Computed values

## (0001)-oriented α-Al₂O₃ with its surface hydroxylated to 15.3 bridging OH per nm², Al atom (in C4H10AlO4; bonded to 2 O, and to 3 O of the surface) of the adsorbed product of the step O-AlMe(OiPr)* + O3 → O-Al(OiPr)(OOOMe)* (earlier: AlMe2(OiPr) monomer binds at O-H and loses Me as CH4), adsorbed at a surface density of 0.73 × 10¹⁴ per cm²
PBEsol ΔSCF on r²SCAN+rVV10 geometries results
remark: not checked against measurements; the product may have lower forms
Al 2p3/2 core-electron binding energy shift (ΔCEBE) from Al attached to O and 2 C in gaseous (CH3)2AlOCH(CH3)2: -1.73 eV